First-principles data

| compound | system | functional | remark | barrier out of a deeper well on the path [meV per 5-atom cell] |
|---|---|---|---|---|
| monolayer In$_2$S$_3$ in the α-In$_2$Se$_3$ structure | under -1% biaxial strain, homogeneous polarization switching with fixed lattice constants | PBEsol | not checked against measurements; rough | 77 |